DFT results

dissociative ionization of gaseous ZrCl3(O2CH) by electron impact to give ZrCl3, rearranged O2CH⁺ and 2 outgoing electrons
functional: ωB97M-V//ωB97X-D3(BJ)
remark: not checked against measurements
0 K thermochemical threshold energy: 12.73 eV

C54 titanium disilicide, Ni_Ti center
functional: DFT-r2SCAN
remark: not checked against measurements
trace of the relaxation volume tensor: -5.3 Å3
slope of the defect formation energy versus biaxial strain in the (001) plane (tensile positive): 90 meV/%
strain derivative of the defect formation energy under uniaxial tension along [100]: 66 meV/%